First-principles data

With HSE06, we obtain for CoC4O4·4H2O [C2/c] a largest magnitude of the magnetisation integrated over one Co-centred atomic sphere of 2.65 Bohr magnetons.